| compound | space group | case | functional | remark | result |
|---|---|---|---|---|---|
| Ag1 Ti2 | I4/mmm, tetragonal | Si-on-Ag substitution, substitution level 1/9 | r2SCAN+D3(BJ)-ATM | - | density of states within about 0.4 eV of the Fermi energy 0.801 states/eV per atom |
| NbPd2 | Immm | W substituting for Nb, 20% W | OFR2 | - | density of states within about 0.4 eV of the Fermi energy 0.617 states/eV per atom |
| Y4Ag3Zn | P4/mmm | Ga substituting for Zn, 1 in 4 | DFT (r2SCAN) | - | density of states within about 0.4 eV of the Fermi energy 0.713 states/eV per atom |
| Ba2 Hf1 O6 Y1 | Fm-3m, cubic | neutral Ba monovacancy, 40-atom supercell | DFT (r2SCAN) | - | density of states within about 0.4 eV of the Fermi energy 0.926 states/eV per atom |
| Cr1 Pd14 V1 | P4/mmm, tetragonal | - | HSE12s | doubtful: the run may have ended in a false, metastable or unconverged electronic or spin state | density of states within about 0.4 eV of the Fermi energy 0.589 states/eV per atom; spin polarization ratio near the Fermi energy 59.88 %; maximum atom-resolved spin moment 3.679 μB |
| PdSn6Bi2 | P31m | neutral Bi interstitial, 27-atom cell | DFT-PBEsol | - | density of states within about 0.4 eV of the Fermi energy 0.479 states/eV per atom |
| Mg3AuZn8 | Cm | neutral Mg vacancy (next to 3 Au, 1 Mg and 12 Zn), 36-atom cell | r2SCAN+SOC | - | density of states within about 0.4 eV of the Fermi energy 0.237 states/eV per atom |
| C5 Nb1 Si4 | P3m1, trigonal | Bi-on-Nb substitution, substitution level 1/7 | DFT-PBEsol | - | density of states within about 0.4 eV of the Fermi energy 0.200 states/eV per atom |
| L12 TaRh3 | - | - | DFT (r2SCAN) | - | density of states within about 0.4 eV of the Fermi energy 0.574 states/eV per atom |
| As1 Pt8 Sc2 | P4/mmm, tetragonal | Ge-on-As substitution, substitution level 1/4 | DFT-PBEsol | - | density of states within about 0.4 eV of the Fermi energy 0.429 states/eV per atom |
| Ag5 Pt4 | I4/mmm, tetragonal | neutral antisite Ag on the Pt sublattice, 27-atom supercell | hybrid DFT (HSE06) | - | density of states within about 0.4 eV of the Fermi energy 0.353 states/eV per atom |
| Ag6 Pd7 | R-3m, rhombohedral | neutral Ag monovacancy (8-fold site), 52-atom supercell | DFT-PBEsol | - | density of states within about 0.4 eV of the Fermi energy 0.605 states/eV per atom |
| ordered HfCuGe0.5Si0.5Bi | P-4m2, tetragonal | - | DFT-PBEsol | - | density of states within about 0.4 eV of the Fermi energy 0.293 states/eV per atom |
| Al3 Hf2 W1 | R-3m, rhombohedral | - | N12 | - | density of states within about 0.4 eV of the Fermi energy 0.628 states/eV per atom |
| Sc4 Zr1 | C2/m, monoclinic | Hf-on-Sc substitution, substitution level 1/24 | hybrid DFT (HSE06) | - | density of states within about 0.4 eV of the Fermi energy 1.087 states/eV per atom |
| Ca1 Rh3 Sn2 | P6mm, hexagonal | - | optB88-vdW | - | density of states within about 0.4 eV of the Fermi energy 0.504 states/eV per atom |